Task: estimate the r²SCAN+rVV10 result for an isolated Mo adatom on strained Pt(111) (in-plane ε_xx = ε_yy = −3%) (remark: functionals disagree on its spin).
Answer: nearest-neighbour distance to Pt at the preferred adsorption site 2.50 Å, vertical adatom height in the most favourable adsorption site, referenced to the clean surface's outermost atom 2.02 Å, Bader charge in the ground-state adsorption site 0.92 e, absolute Hirshfeld spin moment of the adatom at its most stable site 2.74 μ_B and hcp-hollow energy minus fcc-hollow energy 0.033 eV